Calculated properties

| formula | symmetry | case | theory | remark | result |
|---|---|---|---|---|---|
| amorphous Ga-Zn oxide (Ga:Zn = 1:2) | - | O atom (bonded to 1 Ga and 2 Zn; 3.32 Å from the defect) at an O vacancy holding one H (charge -1; as H on metal; the missing O was bonded to 4 Zn; nearest metals Zn at 1.6 Å, Zn at 1.8 Å, Zn at 1.9 Å, Zn at 2.1 Å and Zn at 2.9 Å) | HSE06 on r2SCAN geometries | such values missed their lab check; a learned potential made the glass; it may ionize in a larger cell; metals trap two of the electrons, and in HSE06 such forms are almost never as stable as charge +1 | ¹⁷O quadrupole coupling C_Q (eQV_zz/h) 5.63 MHz |
| non-crystalline Al2O3 with 7.2 surface OH groups per square nanometer | - | reaction C3H4F3S* + H* → CF3C2H4SH at a full inhibitor layer of CF3C2H4SH (bound by CF3C2H4SH + OH* → C3H4SF3* + H2O; 2.7 per nm²), A = 1.11 nm² per cell | ωB97M-V//r2SCAN+rVV10 | r2SCAN+rVV10 missed its lab check on layers' densities and losses; one patch of a glass that a learned potential made; the slab has a lower form | energy barrier 0.36 eV; E_rxn, adsorbed final state 0.22 eV; ΔE_rxn to the separated products 1.14 eV; desorption energy E_des of the gas-phase product 0.92 eV |
| amorphous InGaZnO4 cooled from the melt at 270 K/ps | - | O atom (bonded to 3 In and 1 Zn; 3.14 Å from the defect) at an O vacancy holding one H (charge -1; as H on metal; the missing O was bonded to 1 In, 1 Ga and 1 Zn; nearest metals Zn at 1.6 Å, In at 2.0 Å, Ga at 2.5 Å, Zn at 3.1 Å and Zn at 3.5 Å) | HSE06 on r2SCAN geometries | such values missed their lab check; a learned potential made the glass; it may ionize in a larger cell; metals trap two of the electrons, and in HSE06 such forms are almost never as stable as charge +1; includes a lasting rearrangement of the glass | ¹⁷O quadrupole coupling C_Q (eQV_zz/h) 1.36 MHz |
| aqueous reaction of HF with Si(NH2)2F–NH2 (a molecular model of silicon nitride) to cleave the Si–N linkage | - | 3 additional explicit water molecules, 1 M etchant, associative mechanism | ωB97M-V/SMD//B3LYP-D4 | this method missed its lab check; the change with temperature is unreliable; ωB97M-V's Si-N barriers are far below those from measured etch rates | Gibbs free energy barrier at 80 °C (largest rise from the reactants or any preceding minimum) 29.4 kJ mol⁻¹; log₁₀(k_TST/s⁻¹) per bond (80 °C, [etchant] = 1 M) 8.5 |
| aqueous etch step in which H3PO4 breaks the Si-O bond of the Zr-silicate cluster Si(OH)3-OZr(OH)3 | - | 3 additional explicit water molecules, 1 M etchant, associative mechanism | ωB97M-V/C-PCM//B3LYP-D4 | this method missed its lab check; includes the metal's uptake of water; the metal may hold too few waters; forms with a further bridge, which can be much lower, were left out | ΔG(separated reactants → reactant complex) at 25 °C -79.2 kJ mol⁻¹; ΔG of TS1 for Si-O bond formation at 25 °C with respect to the separate reactants -21.9 kJ mol⁻¹; free energy of the adduct intermediate relative to the isolated reactants at 25 °C -24.9 kJ mol⁻¹; Gibbs free energy of TS2 (Si–O bond cleavage) relative to the separated reactants at 25 °C -9.9 kJ mol⁻¹; ΔGPC relative to isolated reactants (T = 25 °C) -34.0 kJ mol⁻¹ |
| α-cristobalite SiO2(101) with 4.9 Si-H per nm² | - | etch step (*O)3SiH + HCl(g) → (*O)2SiHCl + *OH (HCl breaking the Si-O back bond), simulation cell of 1.63 nm² | HSE06-D3(BJ)//r2SCAN+rVV10 | r2SCAN+rVV10 missed its lab check on barriers | activation barrier relative to the adsorbed reactants 1.32 eV; relative TS energy (separated reactants = 0) 1.05 eV; reverse barrier 0.39 eV; overall reaction barrier, taken as the greatest climb from any state to one after it 1.32 eV |
| WCl6(ads) on TiN(111) with NH termination, one NH on every next nitrogen lattice site | - | non-dissociative adsorption, θ = 1.08 nm⁻² | r2SCAN+rVV10 | not checked against measurements; an idealized termination | Ead (negative values indicate attraction to the surface) -2.17 eV |
| oxidation of the silicon–hydrogen bond of SiH2F-H with H2O2 in aqueous medium | - | stepwise oxidative pathway, 1 M etchant, 3 added explicit waters | LC-ωPBE-D3(BJ)/SMD//B3LYP-D4 | this method missed its lab check; the change with temperature is unreliable | log₁₀(k_TST/s⁻¹) per bond (80 °C, [etchant] = 1 M) -6.1 |
| gas-phase dissociative ionization e⁻ + PMe2(OSiMe3) → PMe2⁺ + OSiMe3 + 2 e⁻ | - | - | PBE0-D3(BJ)//ωB97X-D3(BJ) | not checked against measurements | thermochemical threshold at 0 K 12.08 eV |
| amorphous SiO2 with one added Tl atom | - | in the +1 charge state, mean over the most stable site of each cell | r2SCAN | a learned potential made the glass | Bader charge of Tl 0.89 e; net magnetic moment (spin) 0 Bohr magnetons |
| Ru(0001) (clean surface) | - | reaction Ru(EtCp)2 → C14H17Ru* + H* (by C-H scission; Ru(EtCp)2 = bis(ethylcyclopentadienyl)ruthenium) at a full inhibitor layer of trimethylamine (bound by NMe3 → C3H8N* + ½ H2; 3.2 per nm²), less one molecule per cell,, A = 1.57 nm² per cell | r2SCAN+rVV10 | - | Bader charge on the reacting Ru atom in the transition state 0.08 e; Bader charge on the reacting C atom in the transition state -0.24 e; Bader charge on the reacting H atom in the transition state -0.01 e |
| fifth intermediate in the aqueous cleavage of the Si-N bond of Si(NH2)2F-NHSiH3 (a cluster model of silicon nitride) by H2O2 (keeping its O-O bond) | - | 3 further explicit waters, etchant at 1 mol/L, associative path; at this point: adduct | B3LYP-D4/C-PCM | - | d(Si–N) for the bond to the leaving group 1.785 angstrom |
| bare Rh(111) | - | C atom (in C2H5Ga; bonded to 3 H and C) of reacted GaEt3 (split into C2H5Ga (on Rh) and 2 × C2H5 (on Rh)), coverage 1.01 per nm² | r2SCAN ΔSCF on r2SCAN+rVV10 geometries | not checked against measurements; other products may be lower | initial-state part of the C 1s shift (relative to C bonded to 3 H and C in gaseous GaEt3, after adding the adsorbate-free surface's work function) 1.30 eV |
| SrPdSi | P213 | r2SCAN structure | PBEsol + Boltzmann transport with a constant mean free path | the same calculation in r2SCAN missed its lab check | low-field ordinary Hall constant at 295 K (positive if hole-like) 11.4 ×10⁻¹⁰ m³/C |
| an isolated pair of neutral Ca and Br atoms | - | lowest electronic state found, relative to the separate atoms | scalar-relativistic ωB97M-V | not checked against measurements | interatomic potential energy U(r) at r = 2 Å -0.503 eV; interatomic potential energy U(r) at r = 2.2 Å -2.581 eV |
| bare (111) slab of bixbyite-phase In2O3 | - | C atom (in C2H6N; bonded to 3 H and N; one of 2 alike) of the adsorbed product of the step SiMe3(NMe2) → SiMe3* + NMe2*, adsorption density 0.56 nm⁻² | r2SCAN ΔSCF on r2SCAN+rVV10 geometries | its lab check passed, but had no case like this; the product may have lower forms | C 1s core-electron binding energy (CEBE) from the adsorbate-free substrate's vacuum level on a scale anchored to one measured line 290.38 eV |